According to DFT (r2SCAN), SrPt2In2 (space group P2_1/m, monoclinic) has a CIELAB lightness L* of 84, a CIELAB a* (+ red, − green) of -2, a b* of 9 and a chroma in the CIE L*a*b* colour space of 10.